Simulation summary

Rh(111) (clean surface), surface Rh atom (bonded to 9 Rh, and to Cl and Ta of the adsorbate; 0.2 Å above the adsorbate-free surface's top heavy atom; one of 2 alike) beside intact adsorbed TaCl5, coverage 1.01 × 10¹⁴ cm⁻² / PBEsol ΔSCF on r2SCAN+rVV10 geometries (remark: its lab check passed, but had no case like this) / Fermi-referenced Rh 3d5/2 XPS binding energy calibrated to a single measured peak: 307.01 eV / binding energy offset of the rhodium 3d5/2 photoemission peak from the substrate's own peak: -0.21 eV